DFT results

Calculations on Pb2SnS3 (Immm) (+1.5% biaxial strain in the (010) plane, other dimensions held) with DFT-HSE06 yield an average nearest-neighbour interatomic distance of 2.961 Å, a shortest Pb nearest-neighbour distance of 2.962 Å and a longest Pb–neighbour distance in the first coordination sphere of 3.045 Å.
Calculations on tetragonal SrCdSi (I-4m2) (constrained to the SrAgSi lattice) with DFT-r2SCAN yield an average nearest-neighbour interatomic distance of 2.756 Å and an average of the 3 shortest interatomic distances from the Cd site of 2.614 Å.
Calculations on trigonal Mg$_{2}$HgZn$_{5}$Se$_{8}$ (P3m1) (constrained to the Mg$_{2}$HgZn$_{5}$S$_{8}$ lattice) with DFT-HSE06 yield an average nearest-neighbour interatomic distance of 2.383 Å and an average of the 4 shortest interatomic distances from the Se site of 2.405 Å.
Calculations on orthorhombic BaZnGa (Imm2) (constrained to the SrZnGa lattice) with DFT-r2SCAN yield an average nearest-neighbour interatomic distance of 2.850 Å and an avg. 1NN shell distance (Ba site) of 3.427 Å.